Compound & System & Theory & Remark & Molecular adsorption energy (negative if bound) [eV] \\
\hline
methylated amorphous SiO2 (a model of SiOCH), with 2.8 Si-CH3 and 1.4 OH per nm² & tetrakis(dimethylamido)hafnium adsorbed on a full inhibitor layer of (dimethylamino)trimethylsilane (bound by SiMe3(NMe2) + H* → SiC3H9* + C2H7N; 0.7 per nm²), 1.45 nm² cell & HSE06-D3(BJ)//r2SCAN+rVV10 & not checked against measurements; one patch of a glass that a learned potential made; the slab may have a lower form & -0.96 \\